Simulation summary

the intermediate in the aqueous cleavage of the Si-C bond of Si(OH)3-CH2SiH3 (a cluster model of SiC or SiCO) by HF2⁻ (4 further explicit waters, etchant at 1 mol/L, associative path; at this point: adduct) was studied in B3LYP-D4/C-PCM, where its Si–C_LG distance (LG: leaving group) equals 1.876 Å, its internuclear separation R(Si–F) of the new bond equals 1.813 Å and its ∠(new ligand–central atom–leaving group) equals 91 deg.